Calculated properties

NbVO₄ [Cmm2, #35] (↑↑↓ spin order) was studied in r2SCAN, where its D(E) averaged from about 0.4 eV below to about 0.4 eV above EF equals 0.365 states/eV per atom, its spin polarisation in the vicinity of the Fermi level equals 55.76 %, its maximum atom-resolved spin moment equals 1.750 μB and its energy with respect to the calculation started from parallel spins equals 26.81 meV per V atom.
Within r2SCAN+rVV10, CrN (chromium nitride) [I4/mmm, #139] ((110) plane strained biaxially by +2%) is found to have a D(E) averaged from about 0.4 eV below to about 0.4 eV above EF of 0.133 states/eV per atom and a maximum atom-resolved spin moment of 2.695 μB. In experiments on unstrained CrN (phase not stated), the ordered moment is 2.36 μB (for Cr, 4.2 K, low-temperature distorted phase, neutron diffraction).
Ni₇Fe₅ [Cmmm, #65] was studied in PBEsol, where its D(E) averaged from about 0.4 eV below to about 0.4 eV above EF equals 1.143 states/eV per atom, its spin polarisation in the vicinity of the Fermi level equals -32.95 %, its Voigt–Reuss–Hill shear modulus equals 89.05 GPa, its polycrystalline Young's modulus (Hill) equals 234.3 GPa, its maximum atom-resolved spin moment equals 2.640 μB and its isotropic Poisson ratio (VRH) equals 0.316.
Sn₃Fe₂La₉ [P3̄m1, #164] was studied in PBEsol, where its D(E) averaged from about 0.4 eV below to about 0.4 eV above EF equals 0.780 states/eV per atom.
Within PBEsol, In₄AuAg [P6̄m2, #187] (remark: doubtful) is found to have a D(E) averaged from about 0.4 eV below to about 0.4 eV above EF of 0.305 states/eV per atom.
Within LDA, In₃B₃PSb₅ [Pmm2, #25] is found to have a D(E) averaged from about 0.4 eV below to about 0.4 eV above EF of 0.337 states/eV per atom.
ordered Pt₅Al₀.₅Ga₀.₅As [I4/mmm, #139] was studied in SCAN, where its D(E) averaged from about 0.4 eV below to about 0.4 eV above EF equals 0.230 states/eV per atom.
Ru₂MnMg [R3̄m, #166] ((0001) plane strained biaxially by +3%) was studied in BEEF-vdW, where its D(E) averaged from about 0.4 eV below to about 0.4 eV above EF equals 1.114 states/eV per atom and its maximum atom-resolved spin moment equals 2.571 μB.
Ge5Se7 [C2/m] was studied in LDA, where its D(E) averaged from about 0.4 eV below to about 0.4 eV above EF equals 0.351 states/eV per atom.
Within HISS, ordered ScCo₂Sn₀.₅Ge₀.₅ [P4/nmm, #129] is found to have a D(E) averaged from about 0.4 eV below to about 0.4 eV above EF of 0.336 states/eV per atom, a spin polarisation in the vicinity of the Fermi level of -50.33 % and a maximum atom-resolved spin moment of 1.864 μB.
Within r2SCAN, Cu₃Sn₂CaO₆ [P4mm, #99] is found to have a D(E) averaged from about 0.4 eV below to about 0.4 eV above EF of 0.359 states/eV per atom.
Within OFR2, BiIn₂Au₈ [P1̄, #2] (under biaxial strain of +1.6% in the (100) plane, other dimensions fixed) is found to have a D(E) averaged from about 0.4 eV below to about 0.4 eV above EF of 0.332 states/eV per atom.